{"formula": "Cd3Zn8", "sg": "C2/m", "xc": "PET-OMat-S (machine-learned potential)", "E_f [eV per atom]": 0.06}
{"formula": "Ni4Mo3WSe16", "sg": "C2", "xc": "BEEF-vdW", "E_f [eV per atom]": -0.19}